Computed values

At the r2SCAN+rVV10 with HSE06 band edges + a hydrogenic model with r2SCAN's band mass level, interstitial K in 2H-MoSe2 (space group P63/mmc) (remark: a lower state may be missing) shows a donor level (0/+1) above Ev of 1.34 eV and a donor level (0/+1) below Ec of 0.05 eV.
At the r2SCAN+rVV10 on rev-vdW-DF2 geometries level, an ordered monolayer of the carboxylic acid C8H8O2 (R-COOH → RCOO* + ½ H2, R = benzyl) on pristine (111) facet of Pt (packing density 3.75 molecules/nm², 1 per supercell) (remark: not checked against measurements) shows a monolayer formation energy per molecule from the uncoated substrate and the vapor (negative values favorable) of -1.06 eV and a work function of the bare surface of 5.85 eV.
At the LAK on r2SCAN geometries level, an O atom (bonded to 3 In and 1 Zn; 3.23 Å from the defect) at an O vacancy (charge +2; the missing O was bonded to 3 In; nearest metals In at 2.3 Å, In at 2.5 Å, In at 3.2 Å, In at 3.6 Å and In at 3.7 Å) in amorphous ternary oxide containing indium and zinc in a mole ratio of 5 to 1 (remark: such values missed their lab check; a learned potential made the glass; includes a lasting rearrangement of the glass) shows a NQCC C_Q for ¹⁷O of 2.04 MHz.
At the rev-vdW-DF2 level, TiF3 on the Si/Ti-terminated (0001) surface of Ti5Si3 (remark: the program warned about an electronic state) shows a ΔE_ZPE upon adsorption of 0.03 eV, an adsorbate net charge from Bader charge analysis of -0.67 e, a ΔWF on adsorption, 1.44 nm² per adsorbate of 0.02 eV and a largest harmonic frequency of the adsorbed species of 441 cm⁻¹.